Calculations on the third transition state in the aqueous cleavage of the Ge-Si bond of GeH(SiH3)(OH)-SiH3 (a cluster model of SiGe) by OH⁻ (3 further explicit waters, etchant at 1 mol/L, associative path; at this point: H transfer) with B3LYP-D4/C-PCM yield a Ge(central)–Si(leaving) bond length of 4.149 Å and an imaginary frequency magnitude of 1167 cm^-1.

Calculations on the transition state in the aqueous cleavage of the Ge-Si bond of GeH2(SiH3)-SiH3 (a cluster model of SiGe) by water (helped by HF) (3 further explicit waters, etchant at 1 mol/L, direct path with no adduct; at this point: Si-F forms, Ge-O forms, Ge-Si breaks and H transfer) with B3LYP-D4/C-PCM yield a Ge(central)–Si(leaving) bond length of 3.211 Å, an imaginary frequency magnitude of 607 cm^-1, a forming Ge–O bond distance of 1.993 Å and an angle between the forming bond and the leaving-group bond of 170 degrees.

Calculations on the transition state in the aqueous oxidation of the Ge-Si bond of GeH2(SiH3)-SiH3 (a cluster model of SiGe) by peracetic acid (3 further explicit waters, etchant at 1 mol/L, one-step oxidation; at this point: Ge-O forms, Si-O forms, Ge-Si breaks, O-O breaks and 2 H transfers) with B3LYP-D4/C-PCM yield a Ge(central)–Si(leaving) bond length of 2.492 Å, an imaginary frequency magnitude of 481 cm^-1, a forming Ge–O bond distance of 2.661 Å and an angle between the forming bond and the leaving-group bond of 41 degrees.

Calculations on the first intermediate in the aqueous oxidation of the Ge-Si bond of GeH(SiH3)2-SiH3 (a cluster model of SiGe) by HO2⁻ (3 further explicit waters, etchant at 1 mol/L, multistep oxidation; at this point: with the bond whole) with B3LYP-D4/C-PCM yield a Ge(central)–Si(leaving) bond length of 2.627 Å.

With B3LYP-D4/C-PCM, we obtain for the first transition state in the aqueous cleavage of the Ge-Si bond of Ge(SiH3)(OH)2-SiH3 (a cluster model of SiGe) by HF2⁻ (2 further explicit waters, etchant at 1 mol/L, associative path; at this point: Ge-F forms and 3 H transfers) a Ge(central)–Si(leaving) bond length of 2.398 Å, an imaginary frequency magnitude of 973 cm^-1, a forming Ge–F bond distance of 2.895 Å and an angle between the forming bond and the leaving-group bond of 69 degrees.

Calculations on the intermediate minimum on the reaction profile for Ge–Si scission by OH⁻ in the water-solvated SiGe model cluster GeH(GeH₃)(SiH₃)-SiH₃ (3 further explicit waters, etchant at 1 mol/L, direct path with no adduct; at this point: with the bond broken and a new group on the center) with B3LYP-D4/C-PCM yield a Ge(central)–Si(leaving) bond length of 4.121 Å, a new Ge–O bond length of 1.848 Å and an angle between the newly formed bond and the leaving-group bond of 51 degrees.

Calculations on the intermediate in the aqueous oxidation of the Ge-Si bond of Ge(SiH3)(OH)2-SiH3 (a cluster model of SiGe) by HO2⁻ (6 further explicit waters, etchant at 1 mol/L, multistep oxidation; at this point: with the bond whole) with B3LYP-D4/C-PCM yield a Ge(central)–Si(leaving) bond length of 2.445 Å.

With B3LYP-D4/C-PCM, we obtain for the first transition state in the aqueous oxidation of the Ge-Si bond of GeH(SiH3)2-SiH3 (a cluster model of SiGe) by HO2⁻ (3 further explicit waters, etchant at 1 mol/L, multistep oxidation; at this point: Si-O forms) a Ge(central)–Si(leaving) bond length of 2.384 Å and an imaginary frequency magnitude of 46 cm^-1.

With B3LYP-D4/C-PCM, we obtain for the second reaction intermediate of Ge-Si bond breaking in the wet etching of SiGe by aqueous HF₂⁻ (cluster model Ge(OH)₃-SiH₃) (3 further explicit waters, etchant at 1 mol/L, associative path; at this point: with the bond broken and a new group on the center) a Ge(central)–Si(leaving) bond length of 4.270 Å, a new Ge–F bond length of 1.767 Å and an angle between the newly formed bond and the leaving-group bond of 107 degrees.

With B3LYP-D4/C-PCM, we obtain for the first intermediate in the aqueous cleavage of the Ge-Si bond of Ge(SiH3)(OH)2-SiH3 (a cluster model of SiGe) by F⁻ with NH4⁺ (3 further explicit waters, etchant at 1 mol/L, its parts already together, associative path; at this point: adduct) a Ge(central)–Si(leaving) bond length of 2.393 Å, a new Ge–F bond length of 2.194 Å and an angle between the newly formed bond and the leaving-group bond of 81 degrees.

Calculations on the second transition state in the aqueous oxidation of the Ge-Si bond of GeH(SiH3)(OH)-SiH3 (a cluster model of SiGe) by peracetic acid (3 further explicit waters, etchant at 1 mol/L, multistep oxidation; at this point: Ge-O forms, Ge-Si breaks, O-O breaks and 2 H transfers) with B3LYP-D4/C-PCM yield a Ge(central)–Si(leaving) bond length of 2.484 Å, an imaginary frequency magnitude of 453 cm^-1, a forming Ge–O bond distance of 2.686 Å and an angle between the forming bond and the leaving-group bond of 40 degrees.

Calculations on the transition state in the aqueous cleavage of the Ge-Si bond of GeH2(OH)-SiH3 (a cluster model of SiGe) by HF (3 further explicit waters, etchant at 1 mol/L, direct path with no adduct; at this point: Ge-F forms, Ge-Si breaks and 4 H transfers) with B3LYP-D4/C-PCM yield a Ge(central)–Si(leaving) bond length of 3.605 Å, an imaginary frequency magnitude of 670 cm^-1, a forming Ge–F bond distance of 1.801 Å and an angle between the forming bond and the leaving-group bond of 163 degrees.

With B3LYP-D4/C-PCM, we obtain for the intermediate in the aqueous oxidation of the Ge-Si bond of Ge(OSiH3)(SiH3)2-SiH3 (a cluster model of SiGe under its native oxide) by peracetic acid (3 further explicit waters, etchant at 1 mol/L, multistep oxidation; at this point: with the bond whole) a Ge(central)–Si(leaving) bond length of 2.415 Å.

With B3LYP-D4/C-PCM, we obtain for the third transition state in the aqueous cleavage of the Ge-Si bond of Ge(SiH3)(OH)2-SiH3 (a cluster model of SiGe) by F⁻ with NH4⁺ (3 further explicit waters, etchant at 1 mol/L, its parts already together, associative path; at this point: 2 H transfers) a Ge(central)–Si(leaving) bond length of 4.024 Å and an imaginary frequency magnitude of 1248 cm^-1.

Calculations on the transition state in the aqueous cleavage of the Ge-Si bond of Ge(GeH3)(SiH3)(OH)-SiH3 (a cluster model of SiGe) by water (3 further explicit waters, in pure water, direct path with no adduct; at this point: Ge-O forms, Ge-Si breaks and H transfer) with B3LYP-D4/C-PCM yield a Ge(central)–Si(leaving) bond length of 3.431 Å, an imaginary frequency magnitude of 65 cm^-1, a forming Ge–O bond distance of 1.950 Å and an angle between the forming bond and the leaving-group bond of 69 degrees.

Calculations on the second transition state in the aqueous cleavage of the Ge-Si bond of GeH2(SiH3)-SiH3 (a cluster model of SiGe) by F⁻ with NH4⁺ (3 further explicit waters, etchant at 1 mol/L, its parts already together, direct path with no adduct; at this point: H transfer) with B3LYP-D4/C-PCM yield a Ge(central)–Si(leaving) bond length of 4.377 Å and an imaginary frequency magnitude of 981 cm^-1.

Calculations on the fourth intermediate in the aqueous oxidation of the Ge-Si bond of Ge(OH)2F-SiH3 (a cluster model of SiGe) by HO2⁻ (3 further explicit waters, etchant at 1 mol/L, multistep oxidation; at this point: with the bond broken and nothing in its place) with B3LYP-D4/C-PCM yield a Ge(central)–Si(leaving) bond length of 5.270 Å.

Calculations on the intermediate in the aqueous oxidation of the Ge-Si bond of GeH2(OH)-SiH3 (a cluster model of SiGe) by peracetic acid (3 further explicit waters, etchant at 1 mol/L, multistep oxidation; at this point: with the bond whole) with B3LYP-D4/C-PCM yield a Ge(central)–Si(leaving) bond length of 2.405 Å.

Calculations on the first transition state in the aqueous oxidation of the Ge-Si bond of GeH3-SiH3 (a cluster model of SiGe) by H2O2 (3 further explicit waters, etchant at 1 mol/L, multistep oxidation; at this point: Si-O forms and 2 H transfers) with B3LYP-D4/C-PCM yield a Ge(central)–Si(leaving) bond length of 2.407 Å and an imaginary frequency magnitude of 398 cm^-1.

With B3LYP-D4/C-PCM, we obtain for the second intermediate in the aqueous oxidation of the Ge-Si bond of GeHF2-SiH3 (a cluster model of SiGe) by HO2⁻ (3 further explicit waters, etchant at 1 mol/L, multistep oxidation; at this point: with the bond broken and nothing in its place) a Ge(central)–Si(leaving) bond length of 4.533 Å.

Calculations on the second intermediate in the aqueous oxidation of the Ge-Si bond of Ge(SiH3)(OH)2-SiH3 (a cluster model of SiGe) by H2O2 with F⁻ (3 further explicit waters, etchant at 1 mol/L, its parts already together, multistep oxidation; at this point: with the bond broken and nothing in its place) with B3LYP-D4/C-PCM yield a Ge(central)–Si(leaving) bond length of 5.203 Å.

With B3LYP-D4/C-PCM, we obtain for the second saddle point along the reaction path for Ge–Si bond rupture by H₃PO₄ in water-solvated Ge(SiH₃)(OH)₂-SiH₃ (cluster model for SiGe) (3 further explicit waters, etchant at 1 mol/L, direct path with no adduct; at this point: 2 H transfers) a Ge(central)–Si(leaving) bond length of 4.413 Å and an imaginary frequency magnitude of 1120 cm^-1.

With B3LYP-D4/C-PCM, we obtain for the first saddle point along the Ge–Si bond-breaking path for GeH(OH)₂-SiH₃ (SiGe cluster model) + H2O in the aqueous phase (3 further explicit waters, in pure water, direct path with no adduct; at this point: Ge-O forms, Ge-Si breaks and H transfer) a Ge(central)–Si(leaving) bond length of 3.456 Å, an imaginary frequency magnitude of 73 cm^-1, a forming Ge–O bond distance of 1.815 Å and an angle between the forming bond and the leaving-group bond of 167 degrees.

Calculations on GeH(SiH₃)(OH)-SiH₃ in an aqueous medium (initial state, bond at the dash not yet attacked) with B3LYP-D4/C-PCM yield a Ge(central)–Si(leaving) bond length of 2.402 Å.

With B3LYP-D4/C-PCM, we obtain for the third transition state in the aqueous cleavage of the Ge-Si bond of Ge(SiH3)(OH)2-SiH3 (a cluster model of SiGe) by F⁻ (3 further explicit waters, etchant at 1 mol/L, associative path; at this point: H transfer) a Ge(central)–Si(leaving) bond length of 4.091 Å and an imaginary frequency magnitude of 1123 cm^-1.

Calculations on the transition state in the aqueous cleavage of the Ge-Si bond of Ge(OSiH3)3-SiH3 (a cluster model of SiGe under its native oxide) by HF (3 further explicit waters, etchant at 1 mol/L, direct path with no adduct; at this point: Ge-F forms, Ge-Si breaks and 4 H transfers) with B3LYP-D4/C-PCM yield a Ge(central)–Si(leaving) bond length of 2.620 Å, an imaginary frequency magnitude of 1244 cm^-1, a forming Ge–F bond distance of 1.888 Å and an angle between the forming bond and the leaving-group bond of 79 degrees.

With B3LYP-D4/C-PCM, we obtain for TS2 (Ge–Si bond cleavage, SiGe model cluster Ge(SiH₃)F₂-SiH₃, aqueous F⁻ etchant) (3 further explicit waters, etchant at 1 mol/L, associative path; at this point: Ge-O forms) a Ge(central)–Si(leaving) bond length of 2.424 Å, an imaginary frequency magnitude of 49 cm^-1, a forming Ge–O bond distance of 2.711 Å and an angle between the forming bond and the leaving-group bond of 79 degrees.

With B3LYP-D4/C-PCM, we obtain for the second transition state in the aqueous cleavage of the Ge-Si bond of Ge(SiH3)(OH)2-SiH3 (a cluster model of SiGe) by NH2O⁻ (3 further explicit waters, etchant at 1 mol/L, associative path; at this point: Ge-Si breaks) a Ge(central)–Si(leaving) bond length of 3.560 Å and an imaginary frequency magnitude of 38 cm^-1.

With B3LYP-D4/C-PCM, we obtain for the transition state in the aqueous cleavage of the Ge-Si bond of GeH(SiH3)2-SiH3 (a cluster model of SiGe) by water (3 further explicit waters, in pure water, direct path with no adduct; at this point: Ge-O forms, Ge-Si breaks and 4 H transfers) a Ge(central)–Si(leaving) bond length of 3.399 Å, an imaginary frequency magnitude of 371 cm^-1, a forming Ge–O bond distance of 1.898 Å and an angle between the forming bond and the leaving-group bond of 176 degrees.

With B3LYP-D4/C-PCM, we obtain for the second transition state in the aqueous cleavage of the Ge-Si bond of Ge(OSiH3)3-SiH3 (a cluster model of SiGe under its native oxide) by F⁻ (3 further explicit waters, etchant at 1 mol/L, associative path; at this point: Ge-O forms, Ge-Si breaks and H transfer) a Ge(central)–Si(leaving) bond length of 3.393 Å, an imaginary frequency magnitude of 130 cm^-1, a forming Ge–O bond distance of 1.977 Å and an angle between the forming bond and the leaving-group bond of 68 degrees.

With B3LYP-D4/C-PCM, we obtain for the intermediate in the aqueous oxidation of the Ge-Si bond of Ge(SiH3)(OH)2-SiH3 (a cluster model of SiGe) by ClO⁻ (3 further explicit waters, etchant at 1 mol/L, multistep oxidation; at this point: with the bond whole) a Ge(central)–Si(leaving) bond length of 2.447 Å.

With B3LYP-D4/C-PCM, we obtain for the first transition state in the aqueous oxidation of the Ge-Si bond of Ge(SiH3)2(OH)-SiH3 (a cluster model of SiGe) by peracetic acid (3 further explicit waters, etchant at 1 mol/L, multistep oxidation; at this point: Si-O forms) (remark: the vibrations don't confirm a saddle) a Ge(central)–Si(leaving) bond length of 2.396 Å and an imaginary frequency magnitude of 30 cm^-1.